Simulation summary

[r2SCAN+rVV10] K₃Sr₂Cl₇ (potassium strontium chloride) (space group I4/mmm): hole mass (in the ab plane) = 6.2 m_e, hole mass (along c) = 38 m_e
[r2SCAN] Sr₃AlN₃ (strontium aluminum nitride) (space group P2₁/c): hole mass (normal to the bc plane) = 1.9 m_e, hole mass (along b) = 3.8 m_e, hole mass (along c) = 5.7 m_e